First-principles data

| formula | space group | system | functional | result |
|---|---|---|---|---|
| Ba2ZnGa | P4/mmm | - | LAK | DOS within ~0.2 eV of EF 0.762 states/eV per atom; average vF 3.858 10⁵ m/s |
| BiAuPt₆ | No. 225 | - | AM05+SOC | DOS within ~0.2 eV of EF 0.877 states/eV per atom |
| SrRhGa | P4/nmm | - | LDA | DOS within ~0.2 eV of EF 0.306 states/eV per atom |
| In₂AuAg | No. 123 | at a pressure of 10 GPa | r²SCAN+SOC | DOS within ~0.2 eV of EF 0.261 states/eV per atom |